compound & system & method & remark & Fermi level above the amorphous In$_{3}$GaZn$_{2}$O$_{8}$ VBM at which charge states +1 and 0 have equal formation energy [eV] \\
\hline
O vacancy with 2 N in place of 2 O beside it near the interface of amorphous HfO$_{2}$ on amorphous In$_{3}$GaZn$_{2}$O$_{8}$ & in the amorphous HfO$_{2}$, 0.1 Å away from interface 1 & hybrid DFT (HSE06) & one site in one model; a metastable level; the glass itself may hold the carrier; the defect moves or rebonds away from this site; includes a wider rearrangement of the stack; this method missed its lab check & 0.60 \\